{"compound": "gas-phase reaction MoO2(acac)2 → MoO2(acac) + acac", "system": "acac: acetylacetonate", "method": "rev-vdW-DF2//PBE0-D3(BJ)", "remark": "not checked against measurements", "Δ_rH(298 K) [kJ/mol]": 328.5}
{"compound": "ferroelectric LiNbO3", "space_group": "R3c", "system": "Si on Li's site", "method": "DFT-r2SCAN", "silicon Bader net charge at a total defect charge of +3 [e]": 3.32}